formula, method, interlayer distance at the interface [angstrom]
Ir(001)/WO3(−101), r²SCAN+rVV10, 1.57
Pt(111)/BeO(11−20), r²SCAN+rVV10, 2.27
Au(111)/α-cristobalite-type SiO2(001), r²SCAN+rVV10, 1.37
Ba(110)/Sr-terminated SrZrO3(101), r²SCAN+rVV10, 2.62
Re(0001)/LaAlO3(11−20), r²SCAN+rVV10, 1.78
Ru(0001)/PbO(001), r²SCAN+rVV10, 2.59
Tl(0001)/rock salt-type TaN(110), r²SCAN+rVV10, 2.42
Cd(0001)/YOF(0001), r²SCAN+rVV10, 2.98
Fe(110)/MgO(001), r²SCAN+rVV10, 2.49
Cu(001)/LiGaO2(100), r²SCAN+rVV10, 1.91
Ag(111)/PbF2(111), r²SCAN+rVV10, 2.46
Pb(111) on SiO2(0001) (quartz structure), r²SCAN+rVV10, 3.53